amorphous Zn2SiO4, reaction Zn-O + H2 → Zn-H + H-O of one molecule with one Zn-O bond, at one 3.4 Å bond picked for a low transition state, with the attacked Zn bonded to 3 O, and the leaving O to 1 Si and 1 Zn at angles of 107° and 120° to the bond, with the molecule beside it, before it reacts / r²SCAN+rVV10 (remark: a learned potential made the glass; other bonds change too) / Bader charge on the attacked Zn atom 1.31 e / AIM charge on the departing oxygen atom -1.51 e / AIM charge on the attacking hydrogen atom from the reactant molecule -0.03 e / AIM charge on the hydrogen atom being transferred 0.04 e